Calculated properties

According to r²SCAN+rVV10, the reaction H* + H* → H2(g) (recombinative desorption; both atoms leave one Ge atom) with both atoms from the first of two neighbouring top atoms that aren't dimerised (GeH-H and GeH-H) on H/Si(001)-(2×1) (periodic surface cell, 2.36 nm²) has a H-H distance at the transition state (a bond that the reaction forms) of 1.21 Å, a Ge-H distance at the transition state (a bond that the reaction breaks, shorter of two) of 1.59 Å, a Ge-H distance at the transition state (a bond that the reaction breaks, longer of two) of 1.71 Å and a lower bound on the transition state's imaginary frequency of 1131 cm-1.

According to r²SCAN+rVV10, the reaction GeH2* → Ge* + H2(g) (elimination from an adsorbed fragment; the group's H leaves with one of its own H atoms) bridging neighbouring atoms of two dimers in one row (Ge and Ge) on otherwise clean Ge(001)-(2×1) surface (periodic surface cell, 2.56 nm²) (remark: other bonds change too; the surface rearranged as it relaxed) has a H-H distance at the transition state (a bond that the reaction forms) of 1.05 Å, a Ge-H distance at the transition state (a bond that the reaction breaks, shorter of two) of 1.71 Å, a Ge-H distance at the transition state (a bond that the reaction breaks, longer of two) of 1.81 Å and a lower bound on the transition state's imaginary frequency of 881 cm-1.

According to r²SCAN+rVV10, the reaction H* + H* → H2(g) (recombinative desorption; both atoms leave one Ge atom) with both atoms from the first of two neighbouring top atoms that aren't dimerised (GeH-H and GeH-H) on H-covered Si(001)-2×1, with its top three layers of Ge (2.36 nm² cell) has a H-H distance at the transition state (a bond that the reaction forms) of 1.26 Å, a Ge-H distance at the transition state (a bond that the reaction breaks, shorter of two) of 1.59 Å, a Ge-H distance at the transition state (a bond that the reaction breaks, longer of two) of 1.71 Å and a lower bound on the transition state's imaginary frequency of 1105 cm-1.